Simulation summary

hexagonal GaYO₃ (space group P6₃cm, no. 185), Se incorporated on the Ga sublattice (Se(Ga)), 1 out of 6 | GGA-PBEsol (remark: doubtful: differences from other cells or methods may come from unequal k-meshes, smearings or other settings) | maximum local spin moment: 0.225 μ_B
Rb2PtC4N4 (space group C2/c), B substituting for C (site 2 of 2), 1 in 16 | mBEEF | total magnetic moment per cell: 1 μ_B | maximum local spin moment: 0.517 μ_B